Simulation summary

SCAN+rVV10 gives a (101̄0) slab of Mg₃Y₃PtSi₂ in P6̄2m, No. 189 (d_slab = 12.4 Å) (remark: doubtful: it includes the strain energy of another functional's geometry) a surface energy per unit area of 1.49 J m⁻².